DFT results

NdPS (Pnma, #62), Br_S, 4c site (0.48, 0.25, 0.69) by r2SCAN with HSE06 band edges (remark: 4f levels left out) => (+/0) thermodynamic transition level above the valence band edge 0.75 eV, (+/0) thermodynamic transition level below the conduction band edge 0.02 eV
VO(S2O7)(SO4) (P-1, #2), (010)-oriented surface, terminated by O over 4 O, from the bulk band edges by r2SCAN+rVV10 => electron affinity 8.63 eV
ordered Zr0.75Ti0.25O2 (I-42m, #121), F_O, 8i, frac. coords. 0.21 0.21 0.16, growth conditions minimizing the defect's E_form by r2SCAN with HSE06 band edges (remark: further charges may be stable) => E_form (EF at midgap) -0.96 eV
Ba7TeSe5 (Cmcm, #63), (001)-oriented surface, terminated by a half layer of BaTe over Ba by r2SCAN+rVV10 => tensile surface stress τ averaged over in-plane directions 0.0 N/m